DFT results

At the PET-OMat-S (machine-learned potential) level, PdCu2In2 [#166] shows an atomic volume of 17 A^3/atom.

According to DFT-r2SCAN, Ba2Fe2OSe2F2 [#139] has a density of states N(E) averaged over approximately E_F ± 0.2 eV of 0.235 states/eV per atom, a spin polarisation near the Fermi level of -99.98 %, a Voigt–Reuss–Hill shear modulus of 35.92 GPa, a Hill-averaged Young's modulus of 92.23 GPa, a c11 of 127.6 GPa and a c12 of 67.52 GPa.

At the MACE-MPA-0 (machine-learned potential) level, IrCo2CuAl4 [R-3m] shows an atomic volume of 13 A^3/atom.

According to PET-OMat-S (machine-learned potential), TaWNiAl [#216] has an atomic volume of 15 A^3/atom.